AlBN2 [C222], substitutional oxygen on the nitrogen site (O_N) (next to 4 B), biaxial ε_∥ = +3% in (110) ({100} in cubic indices), 1/16 substitution
functional: hybrid DFT (HSE06)
remark: doubtful
net spin moment of the cell: 0.000 μB
largest spin moment on one atom: 0.000 μB

A15 Mo3Sn, substitutional chromium on the molybdenum site (Cr_Mo), 1 in every 24 substituted
functional: hybrid DFT (HSE06)
density of states within about 0.4 eV of the Fermi level: 0.467 states/eV per atom

YCu3P2 (yttrium copper phosphide) [P-3m1], (11-20)-oriented surface, slab thickness = 3.9 Å
functional: hybrid DFT (HSE06)
electron affinity: 3.72 eV

CrRhAs (chromium rhodium arsenide) [P-62m], (10-10)-oriented surface, slab thickness = 11.1 Å
functional: DFT (PBEsol)
remark: not the ground state
net moment: 1.15 μB/atom